Simulation summary

PBEsol gives a neutral vacancy on the Ag sublattice in Ag4 Ba1 Pd2 (I4/mmm) (28-atom cell, chemical potentials of the pure elements) a defect formation energy of 0.5 eV. vdW-DF3-opt1 predicts that a neutral vacancy on the Au sublattice (next to 12 Au) in Au4 Cu1 (I4/mmm) (Au-rich case, periodic cell with 25 atoms) (remark: doubtful: it includes the strain energy of another functional's geometry) has a defect formation energy of 0.7 eV. OFR2 gives a neutral Rh-on-Mg antisite in MgRh2Si (P4/mmm) (32-atom cell, from the pure elements) (remark: doubtful: it includes the strain energy of another functional's geometry) a defect formation energy of 1.1 eV. HSE06 gives a neutral vacancy on the Cu sublattice (site 1 of 5) in Cu10 In1 La1 (Pmmm) (24-atom cell, chemical potentials of the pure elements) (remark: doubtful: it includes the strain energy of another functional's geometry) a defect formation energy of 0.5 eV. r2SCAN predicts that a neutral vacancy on the Se sublattice (site 3 of 3) in La6 Pt1 Se5 (C2/m) (36-atom cell, chemical potentials of the pure elements) has a defect formation energy of 5.2 eV. mBEEF predicts that a neutral Ti vacancy (next to 6 N) in Ti3TaC2N2 (R-3m) (32-atom cell, from the pure elements) (remark: doubtful: it includes the strain energy of another functional's geometry) has a defect formation energy of 3.5 eV. PET-OMat-S (machine-learned potential) gives a neutral Cd vacancy in Lu4PtCd (F-43m) (24-atom cell, from the pure elements) a defect formation energy of 2.0 eV. HSE06 gives neutral F in an interstitial position in ordered PbSe₀.₅Te₀.₅ (Pmmn) (32-atom cell, chemical potentials of the pure elements) (remark: doubtful: it includes the strain energy of another functional's geometry) a defect formation energy of -1.9 eV. HSE06 gives a neutral Si-on-Cr antisite defect in C1 Cr2 La1 Si2 (P4/mmm) (24-atom cell, chemical potentials of the pure elements) (remark: doubtful: it includes the strain energy of another functional's geometry) a defect formation energy of -1.7 eV. PBEsol gives a neutral vacancy on the Ge sublattice (site 1 of 2) in Ge1 Si5 (R3) (Si-rich case, periodic cell with 48 atoms) (remark: doubtful) a defect formation energy of 3.3 eV. WC predicts that a neutral Y-on-Ca antisite in CaY2Al9 (R-3m) (48-atom cell, from the pure elements) (remark: doubtful: it includes the strain energy of another functional's geometry) has a defect formation energy of -0.3 eV. MACE-MPA-0 (machine-learned potential) predicts that a neutral Al-on-Ga antisite defect (next to 1 Al and 1 Ga) in Al1 Ga3 La3 (P1̄) (28-atom cell, chemical potentials of the pure elements) has a defect formation energy of 0.5 eV. HSE06+D3(BJ) gives a neutral vacancy on the Sn sublattice (site 1 of 4) in ordered SnS₁.₂₅Te₀.₇₅ (P3m1) (36-atom cell, chemical potentials of the pure elements) (remark: doubtful: it includes the strain energy of another functional's geometry) a defect formation energy of 5.3 eV. N12 gives a neutral Ti-on-Ir antisite defect in Ir1 P1 Ti1 (Pnma) (24-atom cell, chemical potentials of the pure elements) (remark: doubtful: it includes the strain energy of another functional's geometry) a defect formation energy of 0.3 eV. SG4 predicts that a neutral vacancy on the As sublattice (site 1 of 3) in As7 Ga4 In3 (R3) (28-atom cell, chemical potentials of the pure elements) (remark: doubtful: it includes the strain energy of another functional's geometry) has a defect formation energy of 2.6 eV. PET-OMAD-S (machine-learned potential) gives a neutral vacancy on the In sublattice in B1 In1 Ni1 Rh2 (P4/mmm) (30-atom cell, chemical potentials of the pure elements) a defect formation energy of 3.4 eV.